Simulation summary

low-density non-crystalline InGaZnO<sub>4</sub> (mass density 4.75 g/cm³), O atom (neighbours Zn at 2.06 Å (which has 4 O), In at 2.07 Å (4 O), In at 2.09 Å (5 O)), defect-free, quenched sample 4, 1 eV broadening, energy scale calibrated to ZnO's measured peak by LAK with a full core hole on r²SCAN geometries (remark: not checked against measurements; a learned potential made the glass) => peak cross-section of the O K-edge absorption (1st of 3 peaks) 0.87 Mb, peak cross-section of the O K-edge absorption (2nd of 3 peaks) 0.60 Mb, peak cross-section of the O K-edge absorption (3rd of 3 peaks) 0.50 Mb